HSE predicts that a S substitutional on O (SO) (site 1 of 4) in GaLa3O6 (Cmc2_1) (site fraction 1/24) has a lattice constant a of 9.434 Å, a lattice constant b of 11.94 Å, a lattice constant c of 5.748 Å, a mean distance from the doped site to its nearest neighbour of 2.157 Å and a change in volume per atom of 2.870 %.
HSE predicts that a neutral P vacancy defect (VP) in Ca5P3H (P6_3/mcm) (supercell of 36 atoms) has a calculated widest gap near the Fermi level of 1.242 eV and a calculated gap between filled and empty levels of 0.000 eV.
SevenNet-l3i5 (machine-learned potential) gives Mg2Ge3O8 (P6_3mc) a bulk modulus of 146 GPa.
HSE gives Se substituting for Al in Al2O3 (Pbcn) (1 in 16) a lattice constant a of 7.102 Å, a lattice constant b of 4.832 Å, a lattice constant c of 4.966 Å, a mean distance from the doped site to its 6 nearest neighbours of 2.128 Å and a change in volume per atom of 2.976 %.
r²SCAN gives a (100) slab of InNbTa (I4mm) (8.7 Å thick layer) a surface energy of 2.3 J/m².
HSE predicts that the (010) surface of Hf4NbC2N3 (Cm) (6.8 Å film) has a calculated band gap of 0.0 eV.
mBEEF gives a neutral N vacancy defect (VN) (site 2 of 2) in Hf8C3N3S2 (P-3m1) (supercell of 48 atoms) a density of states within about 0.4 eV of the Fermi level of 0.305 states/eV per atom.
PET-MAD-S 1.6 (machine-learned potential) predicts that Ga4Sc3Ge2 (P-62m) (remark: without LO-TO splitting) has a top optical phonon of 249 cm⁻¹.
AM05 predicts that a (11-20) slab of BiGaCsH (P3m1) (13.6 Å thick layer) (remark: doubtful: it includes the strain energy of another functional's geometry) has a surface energy of 0.3 J/m².
rVV10 gives As substituting for S (next to 2 Sn and 1 Ta) in TaSn3S4Se4 (P2/m) (1 in 8) a substitution energy of 1.5 eV.
GGA-PBEsol gives a Fe substitutional on Pt (FePt) (next to 3 Mg, 5 Pd and 4 Pt) in Pd2Pt3Mg2 (C2/m) (site fraction 1/12) a density of states within about 0.4 eV of the Fermi level of 0.599 states/eV per atom, a spin polarisation near the Fermi level of -11.33 %, a net spin moment of the cell of 3.877 μB and a largest spin moment on one atom of 3.134 μB.
mBEEF gives a (010) slab of AlInTe3 (P2_1/c) (12.2 Å thick layer) an ionization potential of 6.0 eV.
r²SCAN predicts that a vanadium substitutional on Cr in K2MgH4Cr2O10 (P-1) (site fraction 1/6) (remark: doubtful: the cell isn't fully relaxed) has a substitution energy of 0.1 eV.
GGA-PBEsol gives a neutral Ge vacancy defect (VGe) in InNaGe2O6 pyroxene (pure-element reservoirs, 40-atom supercell) a defect formation energy of 8.7 eV.
LDA gives a (11-20) slab of K6O2Se (P-31m) (3.4 Å thick layer) (remark: doubtful: it includes the strain energy of another functional's geometry) a surface energy of 0.4 J/m².
r2SCAN+rVV10 gives InCdAg3Au4 (Cm) (remark: doubtful: it includes the strain energy of another functional's geometry) an energy of mixing from Au4Ag3In2 and Au4Ag3Cd2 in the C2/m structure of 4.442 meV/atom.